When diffusion of interstitial lithium in hexagonal BN (q = +1) is calculated with CCSD(T) embedded in RPA+ (remark: this method missed its lab check), the migration barrier in the (0 0 1) plane is 0.46 eV.
When tin vacancy migration in rutile SnO₂ (q = -4) is calculated with DFT-r2SCAN (remark: In 72 sites r2SCAN's value is 2.70 eV, so it may not be converged with the cell's size; not checked against measurements), the 1NN hop barrier (d = 3.20 Å) is 2.44 eV.